First-principles data

trigonal CaMg4Sb2Te2 [P-3m1] by optB86b-vdW → net moment 0.00 μB per atom
cubic ScZrCuZn [F-43m] by DFT (r2SCAN) → largest atomic moment 0.35 μB, magnetisation 0.18 T, size of the spin polarisation at Fermi level 5 %, lead of parallel spins over the best other order 20 meV per magnetic atom